1. InAlP$_{2}$ (P-4m2) with 3.12% O substitution for P (6.8×10²⁰ cm⁻³), atomically ordered alloy, neutral dopants on a regular lattice, r2SCAN cell of the dopant-free crystal, SOC off: r2SCAN meta-GGA (remark: not checked against measurements) fraction of the conduction band edge state on oxygen 0.5 %, difference in conduction band edge energy between spin channels (minority minus majority) 0.012 eV
2. the reaction C2H2* → CHC* + H* on Al/Rh-terminated RhAl(110) precovered with 15.8 Al per nm², 1.01 nm² cell: r2SCAN+rVV10//rev-vdW-DF2 (remark: not checked against measurements; the surface itself rearranges; an adsorbed state may be short-lived) reaction energy at infinite separation of the adsorbed species 1.25 eV
3. hafnium zirconate [Pc], complex of substitutional W on the Hf site and a Zr vacancy, polar orthorhombic polymorph, (001) planes occupied alternately by hafnium and zirconium, defect with net charge -1, electron spin 1/2 and symmetry close to C1: PBEsol on HSE06 geometries (remark: this charge is never the stable one) total hafnium spin population 0.00 electrons, total oxygen spin population 1.01 electrons, total tungsten spin population 0.00 electrons, total zirconium spin population -0.01 electrons
4. Ir(111) surface with a 1/4 ML (2×2) oxygen overlayer in fcc hollow sites, N atom (in C10H28N5Ta; bonded to 2 C and Ta; N-C 1.32 to 1.47 Å, N-Ta 2.23 Å) of reacted Ta(NMe2)5 (split into C10H28N5Ta (on Ir and O) and 2 × H (on Ir)), adsorbate coverage of 0.98 per nm²: PBEsol ΔSCF on r2SCAN+rVV10 geometries (remark: not checked against measurements; other products may be lower) core-level N 1s binding-energy shift (relative to N bonded to 2 C and Ta in gaseous Ta(NMe2)5, a mean over 5 such atoms, after adding the adsorbate-free surface's work function) 0.37 eV